Computed values

BaCl2O6 in Fdd2, orthorhombic, (010) facet, 6.7 Å film | SevenNet-0 (machine-learned potential) | surface energy γ: 0.19 J m-2
Al2La3Mg in P-3m1, trigonal, (11-20) facet, 8.0 Å film | DFT (r2SCAN) | surface energy γ: 0.92 J m-2
orthorhombic B2Ru, (100) facet, 4.3 Å film | DFT (r2SCAN) | surface energy γ: 2.85 J m-2
BaCuPdSi in R3m, rhombohedral, (11-20) facet, 4.2 Å film | MS1 (remark: doubtful: it includes the strain energy of another functional's geometry) | surface energy γ: 0.86 J m-2
AgInS2 in Pmn21, orthorhombic, (100) facet, 4.1 Å film | BEEF-vdW (remark: doubtful: it includes the strain energy of another functional's geometry) | surface energy γ: 0.26 J m-2
Sc5Se4Si in I4/m, tetragonal, (100) facet, 4.3 Å film | HSEsol (remark: doubtful: it includes the strain energy of another functional's geometry) | surface energy γ: 1.02 J m-2
Li2O in P42/mnm, (001) surface, 12.2 Å film | rigid-ion Morse (force field) | surface energy γ: 1.04 J m-2
Bi2GaIn6 in C2/m, monoclinic, (110) facet, 9.3 Å film | HISS (remark: doubtful: it includes the strain energy of another functional's geometry) | surface energy γ: 0.34 J m-2
O6PbRaTe in P312, trigonal, (11-20) facet, 11.0 Å film | PET-MAD-S 1.6 (machine-learned potential) | surface energy γ: 1.04 J m-2
Mg2PtPd3 in Cmmm, (100) surface, 4.0 Å film | PET-OMat-S (machine-learned potential) | surface energy γ: 1.40 J m-2
AgOSeY in R-3m, rhombohedral, (11-20) facet, 5.9 Å film | DFT (LDA) (remark: doubtful: it includes the strain energy of another functional's geometry) | surface energy γ: 0.91 J m-2
CoGeHf in Pnma, orthorhombic, (001) facet, 14.2 Å film | HISS (remark: doubtful: it includes the strain energy of another functional's geometry) | surface energy γ: 2.87 J m-2